1. rutile SnO2, Zn on the Sn site (ZnSn), charge +1, spin 3/2, about Cs symmetry, nucleus: Sn with 6 O at 2.02 to 2.18 Å, 3.7 Å from the atom with the most spin, mean of 2 alike: r²SCAN on HSE06 geometries (remark: a lower, rearranged state exists; the isotropic part lacks core polarization) isotropic ¹¹⁹Sn hyperfine coupling a 56.2 MHz, axial ¹¹⁹Sn hyperfine coupling b (A∥ = a + 2b) 1.80 MHz